* WC-type VN: DFT-PBEsol modulus of elasticity in shear 281 GPa, modulus of elasticity 670 GPa; vs experiment: VN (Fm-3m): shear modulus = 159 GPa (isotropic average); VN (cubic, Fm-3m): Young's modulus = 380 GPa (298 K)